DFT results

- orthorhombic SrCuCmSe3 (Cmcm, no. 63): r2SCAN+rVV10 mean atomic volume 25 Å3/atom
- HfNbZn4 (F-43m): DFT-r2SCAN mean atomic volume 15 Å3/atom
- orthorhombic Na2PdPtIn4 (Amm2, no. 38): DFT-r2SCAN mean atomic volume 22 Å3/atom
- orthorhombic Mo2Co3Rh3 (Amm2, no. 38): DFT-r2SCAN mean atomic volume 13 Å3/atom